DFT results

Compound	Space group	System	Functional	Remark	a_iso(⁹¹Zr) [MHz]
ordered Hf0.5Zr0.5O2	Pc	Mg_Hf–W_Hf pair, polar orthorhombic phase, Hf and Zr in alternate (001) planes, charge +1, spin 1/2, about C1 symmetry, nucleus: Zr with 7 O at 2.02 to 2.28 Å, 2.28 Å from the atom with the most spin	PBEsol on HSE06 geometries	the isotropic part is numerically unsure by about 3 MHz; the isotropic part lacks core polarization	8.68
m-ZrO2	-	Cl_O–F_i pair, charge -1, spin 1/2, on the O site with 3 Zr at a mean 2.09 Å, about C1 symmetry, nucleus: Zr with 6 O at 2.12 to 2.30 Å and 1 Cl at 2.48 Å, with the most spin	PBEsol on HSE06 geometries	hardly checked against measurements for such a metal; much of the isotropic part may be the PAW potential's error; the isotropic part is numerically unsure by about 3 MHz; the orbital term is left out, and may be large; the isotropic part lacks core polarization	41.6